First-principles data

Task: estimate the HSE06 hybrid DFT result for S incorporated on the O sublattice paired with Ba incorporated on the Hf sublattice in m-HfO2 (charge +1, spin 1/2, on the O site with 3 Hf at a mean 2.08 Å, about C1 symmetry, nucleus: Ba with 7 O at 2.34 to 3.36 Å and 1 S at 2.84 Å, part of the defect, 2.84 Å from the atom with the most spin) (remark: this charge is never the stable one; the sign means little, as η is near 1).
Answer: quadrupole coupling constant eQV_zz/h of ¹³⁷Ba -137 MHz and η 0.90